Simulation summary

Crystal  Case  Functional  Remark  Energy change from the bare film (per H2O taken up, negative if favorable) [eV]
isolated HfO2(101) slab of 6 cation layers cleaved from the bulk polar orthorhombic Pmn21 phase  Miller indices on a 3.4 × 5.1 × 3.8 Å lattice, 2 H2O per 26 Å² cell on each face, face names set by the polarization of the unrelaxed cut  r²SCAN+rVV10  this method missed its lab check; the film left that phase as it relaxed, and what it became depends on the search; rough, as the bare film leaves this phase  -1.547